Computed values

| compound | symmetry | case | theory | remark | volume per atom [Å^3/atom] |
|---|---|---|---|---|---|
| PbRb2Br2I2 | I4/mmm | - | PBEsol | - | 44.4 |
| Hg7S2Te5 | R3m | under 2 GPa pressure | Stillinger-Weber (force field) | - | 29.7 |
| Pd7Ta6 | R-3m | - | N12 | - | 16.0 |
| AuMn4Ta | F-43m | - | LDA | doubtful | 12.2 |